Experiment gives YAlO3 (orthorhombic, Pnma) a density of 5.35 g/cm³ (single crystal, undoped).
Task: estimate the DFT (PBE) result for cubic perovskite YAlO3.
Answer: lattice constant a 3.718 Å, density 5.294 g/cm³, mean distance to the nearest neighbour 2.013 Å and shortest distance from Al to another atom 1.859 Å

Task: estimate the DFT (PBEsol) result for Fe2PtPd (P4/mmm) (spins alternating (001) planes).
Answer: lattice constant a 3.820 Å, lattice constant c 3.629 Å, density 12.96 g/cm³ and mean distance to the nearest neighbour 2.634 Å

Q: What does DFT (PBEsol) give for NaKZnO2 (I4mm) (pressure: 7.5 GPa)?
A: The lattice constant a is 3.429 Å, the lattice constant c is 12.77 Å, the density is 3.526 g/cm³, the mean distance to the nearest neighbour is 2.014 Å and the mean distance from the K site to its 5 nearest neighbours is 2.466 Å.

Task: estimate the DFT (PBE) result for Mo2RhCoAl4 (R-3m) (pressure: 12 GPa).
Answer: lattice constant a 4.219 Å, lattice constant c 20.63 Å, density 7.233 g/cm³ and mean distance to the nearest neighbour 2.553 Å